The reaction Al(hfac)2* + Hhfac(g) → Al(hfac)3* + H* (on O) at a top Al atom (originally bonded to 3 O) on pristine α-Al2O3(0001) (1.37 nm² supercell) was studied in HSE06-D3(BJ)//r2SCAN+rVV10 (remark: not checked against measurements; a state may be metastable; crowded by its periodic images), where its reaction energy of the ligand's uptake equals -2.26 eV.
Within RPBE ΔSCF on r2SCAN+rVV10 geometries, an O atom (bonded to Ru, and to Ni of the surface) of intact adsorbed RuO4 on bare NiSi(010), in the setting Pnma, whose b is the shortest axis (coverage 0.89 per nm²) (remark: its lab check passed, but had no case like this; the thin slab distorts; the surface is metastable, as it has a lower form; partly dissociated, with a bond stretched by over 18%; at best metastable, as a reacted form is lower) is found to have a core-level O 1s binding energy (from the Fermi level, calibrated to one measured line) of 529.24 eV.
Within HSE06, Ti2Sn3 in Cmce (at the r2SCAN equilibrium geometry, lattice constants ordered a < c < b) is found to have a ballistic conductance per area (across the (111) plane) of 0.227 ×10¹⁵ S/m².
Within HSE06 on r2SCAN geometries, an O atom (bonded to 3 In and 1 Zn at 1.93 to 2.33 Å) in low-density non-crystalline InGaZnO4 (mass density 4.75 g/cm³) (undefected host, quenched structure no. 5) (remark: such values missed their lab check; a learned potential made the glass) is found to have a quadrupole coupling C_Q of ¹⁷O of 1.41 MHz.
Within transition-state theory with Eckart tunneling on ωB97M-V//ωB97X-D3(BJ), the insertion WOF4(g) + SiCl2(g) → WO(SiCl2F)F3(g) (remark: this method missed its lab check on rates; overstated, as the saddle lies below the reactants; may be far slower at low pressure) is found to have a log10 of the reaction probability per collision (100 °C, high-pressure limit) of -4.1, a log10 of the reaction probability per collision (200 °C, high-pressure limit) of -4.4, a log10 of the reaction probability per collision (300 °C, high-pressure limit) of -4.5 and a log10 of the reaction probability per collision (400 °C, high-pressure limit) of -4.6.
A neutral O atom on N's site in clean (11-20) face of GaN (1.14 nm² supercell) was studied in r2SCAN+rVV10, where its mean length of the O atom's bonds to the host (in the top atomic layer) equals 1.90 Å, its mean length of the O atom's bonds to the host (in the third atomic layer) equals 2.04 Å, its mean length of the O atom's bonds to the host (in the fourth atomic layer) equals 2.03 Å and its mean length of the O atom's bonds to the host (in the fifth atomic layer) equals 2.02 Å.
the gas-phase dissociative ionization e⁻ + NiPr → CH3CHN + CH3⁺ + 2 e⁻ (parent molecule: isopropylnitrene) was studied in CCSD(T)//ωB97X-D3(BJ) (remark: not checked against measurements), where its thermochemical threshold energy at 0 K equals 10.63 eV.
A phosphorus-on-zinc substitution in sphalerite zinc selenide was studied in r2SCAN with HSE06 band edges (remark: the host's gap may be too narrow), where its transition level above valence band (+2/+1) equals 0.36 eV, its transition level below conduction band (+2/+1) equals 2.06 eV, its transition level above valence band (+1/0) equals 1.48 eV, its transition level below conduction band (+1/0) equals 0.95 eV, its transition level above valence band (0/-1) equals 2.03 eV and its transition level below conduction band (0/-1) equals 0.40 eV. Measurements on ZnSe (F-43m) find a defect level above the valence band of 90 meV (for P, shallow acceptor, approximate) and a defect level above the valence band of 0.68 eV (for P, acceptor).